Simulation summary

- low-density non-crystalline InGaZnO4 (mass density 5.24 g/cm³), O atom (bonded to 1 In, 1 Ga and 1 Zn; 3.73 Å from the defect) at an O vacancy holding one H (charge +1; as H on metal; the missing O was bonded to 2 Ga and 1 Zn; nearest metals Ga at 1.9 Å, Zn at 2.7 Å, Ga at 3.1 Å, Zn at 3.2 Å and Ga at 3.3 Å): r2SCAN (remark: not checked against measurements; a learned potential made the glass; without the cell's charged background, about 0.2 eV higher per unit of positive charge; with the core hole its sign may differ) initial-state chemical shift of the O 1s binding energy from its mean in the defect-free film 0.04 eV, initial-state chemical shift of the O 1s XPS binding energy from the same atom's defect-free value 0.06 eV
- reaction MoOCl4(g) + 2 H2O(g) → Mo(s) + 3/2 O2(g) + 4 HCl(g): ωB97M-V with measured sublimation enthalpies (remark: this method missed its lab check) ΔHr at 298 K 6.16 eV
- amorphous SiO2 with 4.1 OH per nm², reaction GeH4 → GeH3* + H* (with the H going to the surface's O, opening one of the surface's Si-O bonds), 1.45 nm² cell: rev-vdW-DF2//r2SCAN+rVV10 (remark: r2SCAN+rVV10 missed its lab check on barriers; one patch of a glass that a learned potential made; the reference surface relaxed to a lower form; the slab has a lower form) energy barrier with respect to the adsorbed state 2.37 eV, transition-state energy referenced to the reactants at infinite separation 2.08 eV
- gas-phase reaction YI3 + H2O → YI2(OH) + HI: r2SCAN-D4//PBE0-D3(BJ) (remark: not checked against measurements) ΔH_298K for the reaction 24.4 kJ/mol